DFT results

Task: estimate the r2SCAN result for tetragonal Zn2RbAs2H (space group I4mm).
Answer: formation energy -0.3 eV per atom

Task: estimate the r2SCAN result for tetragonal BaNaSe (space group P4/nmm).
Answer: formation energy -1.5 eV per atom

Task: estimate the r2SCAN+rVV10 result for LuTaC (space group P3m1).
Answer: formation energy -0.4 eV per atom

Q: What does PBE give for trigonal MgSbAsO6 (space group P312)?
A: The formation energy is -1.6 eV per atom.

Q: What does r2SCAN give for cubic GaSr (space group Pm-3m)?
A: The formation energy is -0.4 eV per atom.

Q: What does r2SCAN give for rhombohedral MgLi2Si (space group R-3m)?
A: The formation energy is -0.1 eV per atom.

Q: What does r2SCAN+rVV10 give for hexagonal CaBa2I3Br3 (space group P-62m)?
A: The formation energy is -2.2 eV per atom.

Task: estimate the r2SCAN+rVV10 result for cubic zinc monoarsenide (space group F-43m).
Answer: formation energy 0.0 eV per atom

Q: What does r2SCAN give for tI32-BaGe3?
A: The formation energy is -0.3 eV per atom.

Task: estimate the r2SCAN result for tetragonal BeNiTa4H2 (space group I422).
Answer: formation energy -0.2 eV per atom

Q: What does r2SCAN give for La3PbC (space group Pm-3m)?
A: The formation energy is -0.6 eV per atom.

Q: What does r2SCAN+rVV10 give for rhombohedral Pb5Te4Se (space group R-3m)?
A: The formation energy is -0.5 eV per atom.

Q: What does r2SCAN give for tetragonal BeCu2SiSe4 (space group I-42m)?
A: The formation energy is -0.5 eV per atom.

Q: What does r2SCAN give for cubic yttrium monocarbide (space group Fm-3m)?
A: The formation energy is -0.1 eV per atom.

Task: estimate the r2SCAN result for orthorhombic InSr4Ge3 (space group Imm2).
Answer: formation energy -0.7 eV per atom

Q: What does r2SCAN+D4 give for rhombohedral mercury(II) bromide (space group R-3m)?
A: The formation energy is -0.5 eV per atom.
In experiments on HgBr2 (Cmc21), the formation enthalpy is -169.45 kJ/mol, or -0.58541 eV/atom (298 K).

Task: estimate the PBEsol result for rhombohedral Rh3RuSr2 (space group R-3m).
Answer: formation energy -0.1 eV per atom

Q: What does r2SCAN+rVV10 give for orthorhombic Cs3BN2 (space group Immm)?
A: The formation energy is -0.6 eV per atom.

Q: What does r2SCAN+rVV10 give for orthorhombic AlZnSbSe (space group Pmn21)?
A: The formation energy is -0.5 eV per atom.

Task: estimate the PBE result for cubic LiTe2 (space group Pa-3).
Answer: formation energy -0.3 eV per atom

Q: What does r2SCAN+rVV10 give for orthorhombic InZnNaCl4 (space group Pnma)?
A: The formation energy is -1.5 eV per atom.

Task: estimate the r2SCAN+rVV10 result for tetragonal InCsSi2S6 (space group I4/mcm).
Answer: formation energy -0.6 eV per atom

Q: What does r2SCAN give for hexagonal Ga3Mo2Ti3H (space group P63/mcm)?
A: The formation energy is -0.4 eV per atom.

Task: estimate the r2SCAN result for tetragonal KInO4H4 (space group I-4).
Answer: formation energy -1.3 eV per atom

Q: What does r2SCAN+rVV10 give for cotunnite-type lead(II) bromide?
A: The formation energy is -1.1 eV per atom.
In experiments on it, the formation enthalpy is -278.9 kJ/mol (298 K).

Q: What does PBE give for tetragonal Ga2BaGe2 (space group I4/mmm)?
A: The formation energy is -0.4 eV per atom.

Q: What does r2SCAN+rVV10 give for tetragonal YSb2O4I (space group P4/mmm)?
A: The formation energy is -2.1 eV per atom.

Q: What does PBE0 give for RbF3 (space group R-3m)?
A: The formation energy is -1.3 eV per atom.

Task: estimate the r2SCAN result for orthorhombic Ga2Li (space group Immm).
Answer: formation energy -0.3 eV per atom

Q: What does r2SCAN+rVV10 give for TlI (space group P63/mmc)?
A: The formation energy is -0.7 eV per atom.
When TlI (Cmcm) is measured, the formation enthalpy is -124 kJ/mol.

Task: estimate the r2SCAN result for ScZrF7 (space group Amm2).
Answer: formation energy -4.1 eV per atom

Q: What does r2SCAN give for hexagonal YBaTe2 (space group P63/mmc)?
A: The formation energy is -1.8 eV per atom.